Computed values

Si-Si bond scission in adsorbed Si2 to give 2 Si* on Mo(110) by harmonic transition-state theory on optB88-vdW//rev-vdW-DF2 (remark: the same calculation in rev-vdW-DF2 missed its lab check on barriers; the saddle is mainly another motion than the bond's breaking) => log10 k_fwd (s⁻¹) at 200 °C 5.7, log10 k_fwd (s⁻¹) at 300 °C 6.9, log10 k_fwd (s⁻¹) at 400 °C 7.8, log10 of the reverse reaction rate per site in s⁻¹ at unit coverages and 300 °C 7.2
Ru(0001): cyclo[CH2CH2CH2CH2CH2CH]* → cyclo[CH2CH2CH2CH2CHCH]* + H* by harmonic transition-state theory on optB88-vdW//rev-vdW-DF2 (remark: the same calculation in rev-vdW-DF2 missed its lab check on barriers) => log10 k_fwd (s⁻¹) at 200 °C 9.8, log10 k_fwd (s⁻¹) at 300 °C 10.4, log10 k_fwd (s⁻¹) at 400 °C 10.8, log10 of the reverse reaction rate per site in s⁻¹ at unit coverages and 300 °C 6.2